[DFT-r2SCAN] SrPdZnGe2 (I-4m2), neutral Sr self-interstitial, 25-site supercell, all Δμ = 0 relative to the elemental phases: ΔE_f = 3.53 eV
[DFT (LDA)] MgCd2SeTe2 (Cm), neutral missing Te atom (site 2 of 4), 36-site supercell, all Δμ = 0 relative to the elemental phases (remark: doubtful: it includes the strain energy of another functional's geometry): ΔE_f = 3.27 eV
[DFT-HSE06] WPt6Ni (P4/mmm), neutral B interstitial, 32-site supercell, all Δμ = 0 relative to the elemental phases (remark: doubtful: it includes the strain energy of another functional's geometry): ΔE_f = 0.16 eV
[rVV10] WMo3S2Te6 (Imm2), neutral missing Te atom (next to 3 Mo), 24-site supercell, all Δμ = 0 relative to the elemental phases (remark: doubtful: the cell isn't fully relaxed): ΔE_f = 2.65 eV
[DFT-PBEsol] La2Pd6BSn (C2/m), neutral La antisite on the Pd site, 30-site supercell, all Δμ = 0 relative to the elemental phases: ΔE_f = 0.24 eV
[WC] Ag2CuTiS4 (I-42m), neutral missing Ag atom, 40-site supercell, all Δμ = 0 relative to the elemental phases (remark: doubtful: it includes the strain energy of another functional's geometry): ΔE_f = 1.28 eV
[DFT-PBEsol] KBa2TlI6 (R3), neutral missing Ba atom (site 1 of 2), 30-site supercell, all Δμ = 0 relative to the elemental phases: ΔE_f = 6.64 eV
[DFT-PBEsol] Fe6GeSi (P4/mmm), neutral Fe antisite on the Ge site, 32-site supercell, all Δμ = 0 relative to the elemental phases: ΔE_f = 1.19 eV
[DFT-r2SCAN] Ti6PtGe2 (P-62m), neutral missing Ti atom (13-fold site), 27-site supercell, all Δμ = 0 relative to the elemental phases: ΔE_f = 3.11 eV
[MACE-MPA-0 (machine-learned potential)] Ti3Ta2NbRu6 (I4mm), neutral missing Ru atom (site 1 of 3), 24-site supercell, all Δμ = 0 relative to the elemental phases: ΔE_f = 2.15 eV
[DFT-PBEsol] W4Ni9 (R-3m), neutral Ni vacancy (6-fold site), 52-atom cell, Ni-rich: ΔE_f = 1.58 eV
[DFT-PBEsol] ZrTiSn (P31m), neutral missing Ti atom, 27-site supercell, all Δμ = 0 relative to the elemental phases: ΔE_f = 1.89 eV
[SCAN+rVV10] TiSn3S7Se (R3m), neutral missing S atom (site 2 of 3), 24-site supercell, all Δμ = 0 relative to the elemental phases (remark: doubtful: it includes the strain energy of another functional's geometry): ΔE_f = 1.44 eV
[PET-OMat-S (machine-learned potential)] K3Cu3P2 (R-3m), neutral missing Cu atom, 32-site supercell, all Δμ = 0 relative to the elemental phases: ΔE_f = 0.77 eV
[DFT (LDA)] Rh3Ni (Pmmm), neutral Rh antisite on the Ni site, Rh-rich limit, 32-atom supercell (remark: doubtful: it includes the strain energy of another functional's geometry): ΔE_f = 0.01 eV
[DFT-HSE06] ZrPd2Si2 (Cmc2_1), neutral missing Zr atom, 30-site supercell, all Δμ = 0 relative to the elemental phases (remark: doubtful: it includes the strain energy of another functional's geometry): ΔE_f = 3.63 eV
[DFT-r2SCAN] SrCaNi4Sn2 (P-6m2), neutral missing Sr atom, 32-site supercell, all Δμ = 0 relative to the elemental phases: ΔE_f = 3.06 eV
[DFT-r2SCAN] ScAuIn5 (P4/mmm), neutral Sc antisite on the In site (12-fold site), 28-site supercell, all Δμ = 0 relative to the elemental phases: ΔE_f = -1.33 eV
[SevenNet-l3i5 (machine-learned potential)] Cd3ZnTe4 (Pm), neutral missing Cd atom (site 1 of 3), 32-site supercell, all Δμ = 0 relative to the elemental phases: ΔE_f = 1.43 eV
[DFT-r2SCAN] orthorhombic BaPbO3, neutral Cu interstitial, 30-site supercell, all Δμ = 0 relative to the elemental phases: ΔE_f = 1.75 eV
[optPBE-vdW] Hf2NbAl (P4/mmm), neutral Nb antisite on the Hf site, 32-site supercell, all Δμ = 0 relative to the elemental phases (remark: doubtful: it includes the strain energy of another functional's geometry): ΔE_f = 0.02 eV
[MACE-MPA-0 (machine-learned potential)] TiIr4Zn2Ga (P4/mmm), neutral missing Ga atom, 32-site supercell, all Δμ = 0 relative to the elemental phases: ΔE_f = 2.91 eV
[DFT (LDA)] ZrCr6Ge6 (P6/mmm), neutral missing Ge atom (site 1 of 3), 39-site supercell, all Δμ = 0 relative to the elemental phases (remark: doubtful: it includes the strain energy of another functional's geometry): ΔE_f = 3.04 eV
[WC] TaMoCN (P-3m1), neutral O interstitial, 32-site supercell, all Δμ = 0 relative to the elemental phases (remark: doubtful: it includes the strain energy of another functional's geometry): ΔE_f = 0.79 eV